Computed values

Sr4SbPO (I4mm)
functional: r2SCAN+rVV10
G: 31.7 GPa
Young's modulus: 77.9 GPa
Poisson's ratio: 0.23
density ρ: 4.33 g cm⁻³
hydrostatic bulk modulus: 47.8 GPa
universal anisotropic index: 0.06

YPt2Si2 (P4/nmm)
functional: DFT (r2SCAN)
density of states at the Fermi energy: 0.44 per eV per atom

intermetallic RuRh6Pt (P4/mmm)
functional: DFT (r2SCAN)
ωp: 7.51 eV
root mean square (RMS) electron velocity on the Fermi surface: 5.22 ×10⁵ m/s
electrical resistivity times electron MFP: 4.86 ×10⁻¹⁶ Ω m²
min. plasma freq.: 6.71 eV
ħω_p (max): 7.88 eV
ρλ product along the best axis: 4.41 ×10⁻¹⁶ Ω m²

Sr3Fe2O5 (strontium iron oxide) (Cmmm)
functional: hybrid DFT (HSE06)
calculated smallest direct gap: 2.32 eV

CsC4O3N2H4I (P-1)
functional: DFT (r2SCAN)
size of the I NMR quadrupolar coupling CQ: 97.4 MHz
highest zero-field quadrupole resonance frequency of the I nuclei: 28.7 MHz

NiCo3Se4 (nickel cobalt selenide) (P-43m)
functional: DFT (r2SCAN)
⟨q_Bader⟩(Ni): 0.28 e
⟨q_Bader⟩(Co): 0.68 e
⟨q_Bader⟩(Se): -0.58 e

Cs4Mn3F10 (cesium manganese fluoride) (I4/mmm)
functional: r2SCAN+U
mean Bader atomic volume of cesium: 31.5 Å³
mean Bader atomic volume of manganese: 10.1 Å³
mean Bader atomic volume of fluorine: 14.5 Å³

Tl2B12H12 (Fm-3)
functional: DFT (r2SCAN)
average electron effective mass: 0.92 m_0